First-principles data

[TPSS] VPd5Zn (P4/mmm): near-Fermi-level density of states (DOS, window half-width ≈ 0.2 eV) = 0.443 states/eV per atom
[LDA] Ta2Ti2CN3 (Pm): near-Fermi-level density of states (DOS, window half-width ≈ 0.2 eV) = 0.713 states/eV per atom, highest spin magnetic moment among all atomic sites = 0.000 μ_B
[r2SCAN] CoTe5 (P2/m), external pressure of 3 GPa: near-Fermi-level density of states (DOS, window half-width ≈ 0.2 eV) = 0.559 states/eV per atom
[WC] CrFeCoSi (F-43m) (remark: doubtful): near-Fermi-level density of states (DOS, window half-width ≈ 0.2 eV) = 1.003 states/eV per atom, mean Fermi velocity ⟨vF⟩ = 1.631 10⁵ m/s, spin polarization near the Fermi level = 13.71 %, highest spin magnetic moment among all atomic sites = 2.224 μ_B
[TASK] Cd2STe (Cm): near-Fermi-level density of states (DOS, window half-width ≈ 0.2 eV) = 0.086 states/eV per atom
[PBEsol] LaRh2Si2N (I4/mmm), (100) biaxial strain, ε = +4.5%: near-Fermi-level density of states (DOS, window half-width ≈ 0.2 eV) = 0.474 states/eV per atom, E_strained − E_unstrained = 49.49 meV atom⁻¹, average in-plane stress (tensile positive) = 10.27 GPa
[MS2] Sr2PdGa3 (P-6m2): near-Fermi-level density of states (DOS, window half-width ≈ 0.2 eV) = 0.631 states/eV per atom
[r2SCAN+SOC] VPt (Pm-3m): near-Fermi-level density of states (DOS, window half-width ≈ 0.2 eV) = 1.211 states/eV per atom, highest spin magnetic moment among all atomic sites = 2.042 μ_B, largest single-atom μ_orb (magnitude) = 0.057 μ_B, ΔE relative to Pmma = 214.3 meV atom⁻¹
[AM05] NiAg3In2 (P-3m1): near-Fermi-level density of states (DOS, window half-width ≈ 0.2 eV) = 0.329 states/eV per atom
[r2SCAN] BaPtCd3 (I4mm), cell parameters taken from BaPtIn3: near-Fermi-level density of states (DOS, window half-width ≈ 0.2 eV) = 0.505 states/eV per atom
[r2SCAN] Y2TeSe (P4mm), cell parameters taken from In2TeSe: near-Fermi-level density of states (DOS, window half-width ≈ 0.2 eV) = 0.506 states/eV per atom, mean Fermi velocity ⟨vF⟩ = 5.246 10⁵ m/s, ħω_p (directional average) = 3.878 eV, intraband plasma frequency ωp (E ∥ ab) = 4.345 eV, c-axis Drude plasma frequency = 2.712 eV, orientationally averaged ρλ figure of merit = 19.52 10⁻¹⁶ Ω m²
[HISS] CuGaW2O6 (R3), (0001) biaxial strain, ε = -0.8%: near-Fermi-level density of states (DOS, window half-width ≈ 0.2 eV) = 0.344 states/eV per atom, E_strained − E_unstrained = 1.339 meV atom⁻¹, average in-plane stress (tensile positive) = -2.667 GPa